{"compound": "BiSb3O8", "space_group": "C2", "system": "under biaxial strain of +1% in the (001) plane", "method": "r2SCAN", "strain energy [meV per atom]": 1.964, "avg. in-plane stress (+ = tension) [GPa]": 2.393}
{"compound": "Te2O3F2", "space_group": "P-1", "system": "under biaxial strain of +1% in the (001) plane", "method": "r2SCAN+D3(BJ)", "strain energy [meV per atom]": 0.631, "avg. in-plane stress (+ = tension) [GPa]": 0.686}
{"compound": "tetragonal BaTiO3", "space_group": "P4mm", "system": "-2.4% biaxial strain in the (110) plane, other dimensions held", "method": "SOGGA", "strain energy [meV per atom]": 17.76, "avg. in-plane stress (+ = tension) [GPa]": -9.799}
{"compound": "Si4C3Ge", "space_group": "I-42m", "system": "ε = +1% along [110], all other strain components zero", "method": "PBEsol", "strain energy [meV per atom]": 1.316, "σ (uniaxial, tension positive) [GPa]": 3.457}
{"compound": "HgCdC4N4S4", "space_group": "I-4", "system": "-1.5% uniaxial strain along [100]", "method": "r2SCAN", "strain energy [meV per atom]": 0.297, "σ (uniaxial, tension positive) [GPa]": -0.324}
{"compound": "BeZnTe2", "space_group": "P-4m2", "system": "uniaxially strained by -0.8% along [110]", "method": "PET-OMat-S (machine-learned potential)", "strain energy [meV per atom]": 0.240, "σ (uniaxial, tension positive) [GPa]": -0.391}
{"compound": "ordered Sr0.5Ca0.5BiO3", "space_group": "R3", "system": "-2.25% biaxial strain parallel to (10-10), zero out-of-plane strain", "method": "r2SCAN", "strain energy [meV per atom]": 10.08, "avg. in-plane stress (+ = tension) [GPa]": -5.011}
{"compound": "CdSnPAs", "space_group": "I212121", "system": "+2% biaxial strain parallel to (100), zero out-of-plane strain", "method": "PBEsol", "strain energy [meV per atom]": 8.252, "avg. in-plane stress (+ = tension) [GPa]": 2.388}
{"compound": "ordered In0.5Ga0.5N", "space_group": "I-42d", "system": "under biaxial strain of +1% in the (001) plane", "method": "PBEsol", "strain energy [meV per atom]": 1.444, "avg. in-plane stress (+ = tension) [GPa]": 1.763}
{"compound": "V2TiSiC4", "space_group": "P3m1", "system": "uniaxially strained by +2.25% along [0001]", "method": "GFN1-xTB (tight binding)", "strain energy [meV per atom]": 2.371, "σ (uniaxial, tension positive) [GPa]": 3.006}
{"compound": "Sb2SO6", "space_group": "C2/c", "system": "under biaxial strain of -0.75% in the (010) plane", "method": "PET-MAD-S 1.6 (machine-learned potential)", "strain energy [meV per atom]": 0.264, "avg. in-plane stress (+ = tension) [GPa]": -0.398}
{"compound": "TiGeO4", "space_group": "I-4m2", "system": "-2% biaxial strain in the (001) plane", "method": "PET-OMAD-S (machine-learned potential)", "strain energy [meV per atom]": 8.228, "avg. in-plane stress (+ = tension) [GPa]": -6.051}
{"compound": "AlBP2", "space_group": "P-4m2", "system": "-0.5% uniaxial strain along [110]", "method": "r2SCAN", "strain energy [meV per atom]": 0.184, "σ (uniaxial, tension positive) [GPa]": -0.698}
{"compound": "D022 VPt3", "space_group": "I4/mmm", "system": "+2% biaxial strain in the (100) plane", "method": "MACE-MPA-0 (machine-learned potential)", "strain energy [meV per atom]": 10.95, "avg. in-plane stress (+ = tension) [GPa]": 5.537}
{"compound": "LiNbO3-type ZnTiO3", "space_group": "R3c", "system": "+3% biaxial strain in the (0001) plane", "method": "rigid-ion Morse (force field)", "strain energy [meV per atom]": 21.59, "avg. in-plane stress (+ = tension) [GPa]": 10.94}
{"compound": "ordered In0.5Al0.5N", "space_group": "R3m", "system": "+1.6% biaxial strain parallel to (10-10), zero out-of-plane strain", "method": "r2SCAN", "strain energy [meV per atom]": 8.113, "avg. in-plane stress (+ = tension) [GPa]": 6.270}